First-principles data

Ca5MnSe6 [C2/m], neutral Mn interstitial, 36-atom cell, from the pure elements | SevenNet-0 (machine-learned potential) | formation energy 1.69 eV